Calculated properties

ωB97M-V//ωB97X-D3(BJ) gives the gas-phase dissociation Hf(MeCp)Me(OMe) → Hf(MeCp)(OMe) + CH3 (remark: not checked against measurements; spin-contaminated) a 0 K bond dissociation energy of 3.05 eV.